DFT results

At the r²SCAN level, Ba2AgZn4Si3 (P-4m2, #115) shows a modulus of rigidity (G) of 29.5 GPa, a modulus of elasticity of 76.7 GPa, a Poisson coefficient of 0.30, a D_calc of 5.76 g/cm³, a bulk modulus under hydrostatic loading of 63.8 GPa and a universal anisotropy index A^U of 0.21.
According to r²SCAN, BaNi2In (P63/mmc, #194) has a Ni–In nearest-neighbor distance of 2.57 Å and a Ba–Ni nearest-neighbor distance of 2.98 Å.
According to r²SCAN, FePtAl (Cmcm, #63) has a N(EF) including spin-orbit coupling of 0.37 per eV per atom and a spin-orbit-corrected cohesive energy E_coh of 5.09 eV atom⁻¹.
According to r²SCAN, SrGaAl (P4/nmm, #129) has a modulus of rigidity (G) of 32.5 GPa, a modulus of elasticity of 77.4 GPa, a Poisson coefficient of 0.19, a D_calc of 4.11 g/cm³, a bulk modulus under hydrostatic loading of 40.9 GPa and a universal anisotropy index A^U of 0.33.